compound; system; theory; remark; result
amorphous Si3N4 with areal densities of 4.3 × 10¹⁴ NH2/cm² and 4.3 × 10¹⁴ NH/cm²; "C atom (in C2H6In; bonded to 3 H and In; one of 2 alike) of reacted InMe3 (split into C2H6In (on N) and CH3 (on Si)), coverage = 0.86/nm2"; r2SCAN+rVV10; "one small patch, and a learned potential made the glass; the surface is metastable, as it has a lower form; other products may be lower"; "bonded C–H distance 1.09 Å; bonded C–In distance 2.15 Å; perpendicular height above the outermost heavy atom of the adsorbate-free substrate 1.2 Å"
amorphous HfO2 bearing 6.7 OH groups per square nanometer; C atom (bonded to 2 H, C and S) of intact adsorbed HexSH, coverage = 0.84/nm2; r2SCAN+rVV10; one small patch, and a learned potential made the glass; "bonded C–H distance 1.09 Å; d(C–C) 1.52 Å; bonded C–S distance 1.84 Å; perpendicular height above the outermost heavy atom of the adsorbate-free substrate -0.6 Å"
amorphous SiO2 bearing 4.1 OH groups per square nanometer; "C atom (in C8H20HfO4; bonded to 3 H and C; C-C 1.52 Å; one of 3 alike) of reacted Hf(OEt)4 (split into C6H15HfO3 (on O) and C2H5O (on Si)), coverage = 0.34/nm2"; r2SCAN+rVV10; "one small patch, and a learned potential made the glass; the surface is metastable, as it has a lower form; other products may be lower"; "bonded C–H distance 1.09 Å; perpendicular height above the outermost heavy atom of the adsorbate-free substrate -0.4 Å"
gaseous 1-isopropylcyclopentadiene (iPrCpH); C atom (bonded to 2 H and 2 C), isolated, in vacuum; r2SCAN+rVV10; -; "bonded C–H distance 1.10 Å; d(C–C) 1.50 Å"
RuAl(110) (clean surface); "C atom (bonded to H and 2 C, and to Ru of the surface; one of 4 alike) of intact adsorbed HfCp(NMe2)3, coverage = 1.00/nm2"; r2SCAN+rVV10; "partly dissociated, with a bond stretched by over 18%; at best metastable, as a reacted form is lower"; "bonded C–H distance 1.09 Å; minimum bond distance r_min(C–C) 1.44 Å; C-C bond length (max) 1.52 Å; r(C_ads–Ru_surf) 2.18 Å; perpendicular height above the outermost heavy atom of the adsorbate-free substrate 2.2 Å"
bare Si(100), with buckled dimers (p(2×2)); "C atom (in C2H5; bonded to 3 H and C) of reacted GaEt3 (split into C4H10Ga (on Si) and C2H5 (on Si)), coverage 0.85 per nm²"; r2SCAN+rVV10; other products may be lower; "bonded C–H distance 1.09 Å; d(C–C) 1.53 Å; perpendicular height above the outermost heavy atom of the adsorbate-free substrate 1.5 Å"
pristine (001) facet of C54-type TiSi2; "C atom (bonded to H, 2 C and Co, and to Ti of the surface; C-C 1.45 Å, C-Co 2.00 Å, C-surface Ti 2.45 Å) of intact adsorbed CoCp2, coverage = 0.64/nm2"; r2SCAN+rVV10; "the thin slab distorts; the surface is metastable, as it has a lower form; partly dissociated, with a bond stretched by over 18%"; "bonded C–H distance 1.11 Å; perpendicular height above the outermost heavy atom of the adsorbate-free substrate 2.4 Å"
gaseous bis(tert-butylimido)bis(dimethylamido)tungsten (W(NtBu)2(NMe2)2); "C atom (bonded to 3 H and C; one of 6 alike), isolated, in vacuum"; r2SCAN+rVV10; -; "bonded C–H distance 1.09 Å; d(C–C) 1.53 Å"
clean (0001) surface of ruthenium; C atom (bonded to 2 H, C and I) of intact adsorbed EtI, coverage = 0.99/nm2; r2SCAN+rVV10; at best metastable, as a reacted form is lower; "bonded C–H distance 1.09 Å; d(C–C) 1.50 Å; bonded C–I distance 2.26 Å; perpendicular height above the outermost heavy atom of the adsorbate-free substrate 3.4 Å"
gaseous N,N'-dimethyl-2,4-pentanediimine (enamine) (Hnacnac); C atom (bonded to H and 2 C), isolated, in vacuum; r2SCAN+rVV10; -; "bonded C–H distance 1.08 Å; minimum bond distance r_min(C–C) 1.38 Å; C-C bond length (max) 1.43 Å"
gaseous tetrakis(tert-butoxo)hafnium (Hf(OtBu)4); "C atom (bonded to 3 H and C; one of 12 alike), isolated, in vacuum"; r2SCAN+rVV10; -; "bonded C–H distance 1.09 Å; d(C–C) 1.53 Å"
Si0.5Ge0.5(100)-(2×1):H with one H per dimer atom; "C atom (in C5H11O2; bonded to H, 2 O and C) of reacted tBuCOOH (turned into C5H11O2 (with H from the slab, on Si)), coverage = 0.82/nm2"; r2SCAN+rVV10; "one random arrangement of the alloy; other products may be lower"; "bonded C–H distance 1.10 Å; smallest bond length d(C–O) 1.40 Å; largest bonded C–O distance 1.42 Å; d(C–C) 1.54 Å; perpendicular height above the outermost heavy atom of the adsorbate-free substrate 2.6 Å"
NiAl(110) (clean surface); "C atom (bonded to H and 2 C, and to Ni of the surface; one of 4 alike) of intact adsorbed CpH, coverage = 1.08/nm2"; r2SCAN+rVV10; -; "bonded C–H distance 1.08 Å; minimum bond distance r_min(C–C) 1.43 Å; C-C bond length (max) 1.53 Å; r(C_ads–Ni_surf) 2.08 Å; perpendicular height above the outermost heavy atom of the adsorbate-free substrate 2.0 Å"
bare Ir(111); C atom (bonded to H, 2 C and Pt, and to Ir of the surface) of intact adsorbed Pt(MeCp)Me3, coverage 0.98 per nm²; r2SCAN+rVV10; -; "bonded C–H distance 1.11 Å; d(C–C) 1.52 Å; bonded C–Pt distance 2.50 Å; r(C_ads–Ir_surf) 2.13 Å; perpendicular height above the outermost heavy atom of the adsorbate-free substrate 2.0 Å"
gaseous pentamethylcyclopentadiene (C5Me5H); "C atom (bonded to 3 H and C; C-C 1.53 Å), isolated, in vacuum"; r2SCAN+rVV10; -; bonded C–H distance 1.09 Å
clean (111) surface of rhodium; "C atom (in C2H5Ga; bonded to 2 H, C and Ga) of reacted GaEt3 (split into C2H5Ga (on Rh) and 2 × C2H5 (on Rh)), coverage = 1.01/nm2"; r2SCAN+rVV10; other products may be lower; "bonded C–H distance 1.09 Å; d(C–C) 1.53 Å; bonded C–Ga distance 1.97 Å; perpendicular height above the outermost heavy atom of the adsorbate-free substrate 3.9 Å"